| compound | space group | case | functional | remark | overall reaction energy per removed atom [eV] |
|---|---|---|---|---|---|
| chlorinated m-HfO2(-111) with 9.2 Cl/nm² | - | reaction Hf* + 4 Cl* + H(Me2amd)(g) → Hf vacancy + HfCl3(Me2amd)(g) + HCl(g) (Me2amd = N,N'-dimethylacetamidinate) at a top Hf atom (originally bonded to 4 O and 3 Cl), 1.31 nm² cell | HSE06-D3(BJ)//r²SCAN+rVV10 | r2SCAN+rVV10 missed its lab check on which materials etch; includes the strain of a crowded layer; may include a rearrangement of the surface | 1.80 |
| crystalline LaF3 | P-3c1 | etch reaction LaF3(s) + en(g) → LaF3(en)(g) (en = ethylenediamine) | rev-vdW-DF2//r²SCAN+rVV10 | only r2SCAN+rVV10 has a lab check's verdict | 2.45 |